Simulation summary

Crystal & Case & Theory & Remark & Quadrupole coupling C_Q of ⁶⁷Zn [MHz] \\
\hline
low-density amorphous structure of InGaZnO$_{4}$ at 5.53 grams per cubic centimetre & Zn atom (bonded to 4 O; 3.44 Å from the defect) at interstitial H (charge -1; as H on metal; nearest metals Zn at 1.7 Å, In at 1.9 Å, Zn at 2.9 Å, In at 2.9 Å and In at 3.4 Å) & LAK on r²SCAN geometries & such values missed their lab check; a learned potential made the glass; usually not the lowest form at this charge & 28.5 \\